Nb₂CN(010) slab [No. 12], 7.9 Å thick layer | GGA-PBE | E_surf 2.6 J/m^2
Nb₂W₂Mo intermetallic [No. 139] | GGA-PBEsol | DOS within ~0.4 eV of EF 0.509 states/eV per atom